amorphous phase of In-Ga-Zn-O with 1:3:2 cation stoichiometry, Zn atom (bonded to 5 O; 3.56 Å from the defect) at interstitial H (charge -1; as H on metal; nearest metals Zn at 1.7 Å, Zn at 1.7 Å, Ga at 2.6 Å, Ga at 3.0 Å and Zn at 3.6 Å); DFT (r2SCAN) (remark: such values missed their lab check; a learned potential made the glass; usually not the lowest form at this charge); ⁶⁷Zn quadrupole coupling constant (C_Q) -19.4 MHz; electric field gradient asymmetry parameter 0.83
amorphous phase of In-Ga-Zn-O with 1:1:2 cation stoichiometry, Zn atom (bonded to 5 O; 3.50 Å from the defect) at an O vacancy (charge +2; the missing O was bonded to 2 In and 2 Zn; nearest metals Zn at 1.8 Å, In at 2.3 Å, In at 2.3 Å, Zn at 2.8 Å and Ga at 3.3 Å); LAK on r2SCAN geometries (remark: such values missed their lab check; a learned potential made the glass); ⁶⁷Zn quadrupole coupling constant (C_Q) -25.5 MHz
amorphous Ga-Zn-O with Ga:Zn = 1:5, Zn atom (bonded to 4 O at 1.94 to 2.07 Å) (the lower in coupling of 2 such), sample 4, generated by quenching, no defect introduced; HSE06 on r2SCAN geometries (remark: such values missed their lab check; a learned potential made the glass); ⁶⁷Zn quadrupole coupling constant (C_Q) 13.8 MHz
amorphous phase of In-Ga-Zn-O with 1:1:4 cation stoichiometry, Zn atom (with a share of the trapped electrons; neighbours O at 1.95, 2.03 and 2.05 Å; nearest metal Ga at 2.41 Å; 2.92 Å from the defect) at an O vacancy holding one H (charge -1; as H on metal; the missing O was bonded to 2 Ga and 2 Zn; nearest metals Zn at 1.3 Å, Ga at 1.9 Å, Ga at 2.4 Å, Zn at 2.5 Å and Zn at 2.9 Å); HSE06 on r2SCAN geometries (remark: such values missed their lab check; a learned potential made the glass; metals trap two of the electrons, and in HSE06 such forms are almost never as stable as charge +1); ⁶⁷Zn quadrupole coupling constant (C_Q) 26.1 MHz; electric field gradient asymmetry parameter 0.38
amorphous In-Zn-O with In:Zn = 1:3, Zn atom (bonded to 4 O at 1.96 to 2.04 Å) (the lower in coupling of 2 such), sample 6, generated by quenching, no defect introduced; DFT (r2SCAN) (remark: such values missed their lab check; a learned potential made the glass); ⁶⁷Zn quadrupole coupling constant (C_Q) -18.5 MHz; electric field gradient asymmetry parameter 0.74
amorphous Ga-Zn-O with Ga:Zn = 2:1, Zn atom (bonded to 4 O; 3.18 Å from the defect) at interstitial H (charge -1; as H on metal; nearest metals Zn at 1.6 Å, Ga at 1.8 Å, Ga at 2.9 Å, Zn at 3.1 Å and Zn at 3.2 Å); DFT (r2SCAN) (remark: such values missed their lab check; a learned potential made the glass; usually not the lowest form at this charge); ⁶⁷Zn quadrupole coupling constant (C_Q) -25.4 MHz; electric field gradient asymmetry parameter 0.69
amorphous In-Ga-Zn oxide (In:Ga:Zn = 1:2:1), Zn atom (bonded to 5 O at 1.94 to 2.23 Å), defect-free, quenched sample 5; HSE06 on r2SCAN geometries (remark: such values missed their lab check; a learned potential made the glass); ⁶⁷Zn quadrupole coupling constant (C_Q) -14.0 MHz
amorphous In-Ga-Zn oxide (In:Ga:Zn = 5:1:3), Zn atom (bonded to 4 O; 3.53 Å from the defect) at an O vacancy holding one H (charge -1; as H on metal; the missing O was bonded to 2 In and 2 Zn; nearest metals In at 1.6 Å, In at 2.0 Å, Zn at 2.1 Å, Zn at 3.2 Å and Zn at 3.5 Å); DFT (r2SCAN) (remark: such values missed their lab check; a learned potential made the glass; metals trap two of the electrons, and in HSE06 such forms are almost never as stable as charge +1); ⁶⁷Zn quadrupole coupling constant (C_Q) 28.1 MHz; electric field gradient asymmetry parameter 0.68
amorphous In-Zn-O with In:Zn = 1:2, Zn atom (bonded to 4 O; 2.93 Å from the defect) at interstitial H (charge -1; as a hydroxyl; nearest metals Zn at 2.5 Å, In at 2.8 Å, Zn at 2.9 Å, Zn at 3.1 Å and In at 3.1 Å); DFT (r2SCAN) (remark: such values missed their lab check; a learned potential made the glass; it may ionize in a larger cell; metals trap two of the electrons, and in HSE06 such forms are almost never as stable as charge +1; the sign means little, as η is near 1); ⁶⁷Zn quadrupole coupling constant (C_Q) 13.9 MHz; electric field gradient asymmetry parameter 0.90
amorphous phase of In-Ga-Zn-O with 1:3:6 cation stoichiometry, Zn atom (bonded to 4 O; 2.55 Å from the defect) at interstitial H (charge +1; as a hydroxyl; nearest metals Ga at 2.5 Å, Zn at 2.6 Å, In at 3.0 Å, Zn at 3.0 Å and Zn at 3.1 Å); HSE06 on r2SCAN geometries (remark: such values missed their lab check; a learned potential made the glass; the sign means little, as η is near 1); ⁶⁷Zn quadrupole coupling constant (C_Q) -19.9 MHz
amorphous In-Zn oxide (In:Zn = 2:1), Zn atom (bonded to 5 O; 3.69 Å from the defect) at interstitial H (charge -1; as H on metal; nearest metals Zn at 1.7 Å, In at 2.1 Å, In at 2.2 Å, In at 3.0 Å and In at 3.0 Å); HSE06 on r2SCAN geometries (remark: such values missed their lab check; a learned potential made the glass; usually not the lowest form at this charge); ⁶⁷Zn quadrupole coupling constant (C_Q) 14.2 MHz
amorphous Ga-Zn-O with Ga:Zn = 1:2, Zn atom (neighbours O at 1.99, 1.99, 2.01, 2.02 and 2.32 Å; nearest metal Zn at 3.02 Å; 2.21 Å from the defect) at interstitial H (charge +1; as a hydroxyl; nearest metals Zn at 2.2 Å, Ga at 2.5 Å, Zn at 2.5 Å, Zn at 2.9 Å and Ga at 3.0 Å); LAK on r2SCAN geometries (remark: such values missed their lab check; a learned potential made the glass); ⁶⁷Zn quadrupole coupling constant (C_Q) -7.9 MHz; electric field gradient asymmetry parameter 0.37
amorphous In-Ga-Zn oxide (In:Ga:Zn = 2:3:1), Zn atom (bonded to 4 O; 3.89 Å from the defect) at an O vacancy (charge +2; the missing O was bonded to 1 In and 2 Ga; nearest metals Ga at 2.0 Å, In at 2.0 Å, Ga at 3.0 Å, Ga at 3.1 Å and Ga at 3.5 Å); LAK on r2SCAN geometries (remark: such values missed their lab check; a learned potential made the glass); ⁶⁷Zn quadrupole coupling constant (C_Q) 24.9 MHz
amorphous In-Zn-O with In:Zn = 1:5, Zn atom (bonded to 4 O; 3.59 Å from the defect) at an O vacancy (charge 0; the missing O was bonded to 2 In and 2 Zn; nearest metals In at 1.2 Å, Zn at 2.0 Å, In at 2.5 Å, Zn at 2.7 Å and Zn at 3.6 Å); LAK on r2SCAN geometries (remark: such values missed their lab check; a learned potential made the glass); ⁶⁷Zn quadrupole coupling constant (C_Q) -17.8 MHz
amorphous In-Zn-O with In:Zn = 5:1, Zn atom (bonded to 4 O at 1.92 to 2.22 Å), sample 5, generated by quenching, no defect introduced; HSE06 on r2SCAN geometries (remark: such values missed their lab check; a learned potential made the glass); ⁶⁷Zn quadrupole coupling constant (C_Q) 28.1 MHz
amorphous Ga-Zn-O with Ga:Zn = 1:1, Zn atom (bonded to 4 O; 3.44 Å from the defect) (the higher in coupling of 2 such) at an O vacancy holding two H (charge +2; as one H on metal and a hydroxyl; the missing O was bonded to 2 Ga and 1 Zn; nearest metals Zn at 1.7 Å, Ga at 1.8 Å, Ga at 3.0 Å, Ga at 3.1 Å and Ga at 3.6 Å); HSE06 on r2SCAN geometries (remark: such values missed their lab check; a learned potential made the glass; includes a lasting rearrangement of the glass); ⁶⁷Zn quadrupole coupling constant (C_Q) 23.1 MHz
amorphous phase of In-Ga-Zn-O with 2:1:3 cation stoichiometry, Zn atom (bonded to 4 O at 1.95 to 2.21 Å), sample 6, generated by quenching, no defect introduced; HSE06 on r2SCAN geometries (remark: such values missed their lab check; a learned potential made the glass); ⁶⁷Zn quadrupole coupling constant (C_Q) 29.4 MHz
amorphous In-Ga-Zn oxide (In:Ga:Zn = 4:1:1), Zn atom (with a share of the trapped electrons; neighbours O at 1.93, 1.94 and 2.15 Å; nearest metal In at 2.64 Å; 1.76 Å from the defect) at an O vacancy with one H 3.6 Å away (charge -1; as H on metal; the missing O was bonded to 2 In, 1 Ga and 1 Zn; the metals nearest to the vacant site are Zn at 1.8 Å, In at 1.8 Å, Zn at 2.5 Å, In at 2.7 Å and In at 3.5 Å); DFT (r2SCAN) (remark: such values missed their lab check; a learned potential made the glass; it may ionize in a larger cell; metals trap two of the electrons, and in HSE06 such forms are almost never as stable as charge +1); ⁶⁷Zn quadrupole coupling constant (C_Q) 23.3 MHz; electric field gradient asymmetry parameter 0.42
amorphous-phase InGaZnO4, Zn atom (neighbours O at 1.96, 2.00 and 2.03 Å; H at 1.57 Å; nearest metal Zn at 2.72 Å; 1.57 Å from the defect) at an O vacancy with one H 2.3 Å away (charge +1; as H on metal; the missing O was bonded to 1 In, 1 Ga and 2 Zn; the metals nearest to the vacant site are Ga at 2.0 Å, Zn at 2.2 Å, Zn at 2.4 Å, In at 3.0 Å and Ga at 3.1 Å); HSE06 on r2SCAN geometries (remark: such values missed their lab check; a learned potential made the glass); ⁶⁷Zn quadrupole coupling constant (C_Q) -19.2 MHz; electric field gradient asymmetry parameter 0.72
amorphous In-Zn-O with In:Zn = 1:1, Zn atom (bonded to 4 O; 3.62 Å from the defect) at an O vacancy (charge 0; the missing O was bonded to 1 In and 2 Zn; nearest metals Zn at 1.7 Å, In at 1.8 Å, Zn at 2.3 Å, Zn at 3.4 Å and Zn at 3.5 Å); DFT (r2SCAN) (remark: such values missed their lab check; a learned potential made the glass; the structure isn't a minimum in HSE06); ⁶⁷Zn quadrupole coupling constant (C_Q) -26.7 MHz; electric field gradient asymmetry parameter 0.48